Simulation summary

[r²SCAN] amorphous gallium-zinc oxide (1:2 Ga:Zn), Ga atom (bonded to 4 O; 3.69 Å from the defect) at interstitial H (charge +1; as a hydroxyl; nearest metals Ga at 2.4 Å, Zn at 2.5 Å, Zn at 2.6 Å, Ga at 2.8 Å and Zn at 3.1 Å) (remark: not checked against measurements; a learned potential made the glass; without the cell's charged background, about 0.2 eV higher per unit of positive charge; with the core hole its sign may differ): initial-state Ga 1s binding-energy shift (relative to its element's mean in the defect-free film) = 0.35 eV, initial-state Ga 1s binding-energy shift (relative to the same atom without the defect) = 0.16 eV
[r²SCAN] non-crystalline Ga2O3, Ga atom (bonded to 5 O; 2.89 Å from the defect) at interstitial H (charge -1; as a hydroxyl; nearest metals Ga at 2.4 Å, Ga at 2.6 Å, Ga at 2.7 Å, Ga at 2.8 Å and Ga at 2.9 Å) (remark: not checked against measurements; a learned potential made the glass; metals trap two of the electrons, and in HSE06 such forms are almost never as stable as charge +1; includes a lasting rearrangement of the glass; without the cell's charged background, about 0.2 eV higher per unit of positive charge; with the core hole its sign may differ): initial-state Ga 1s binding-energy shift (relative to its element's mean in the defect-free film) = 0.00 eV, initial-state Ga 1s binding-energy shift (relative to the same atom without the defect) = 0.21 eV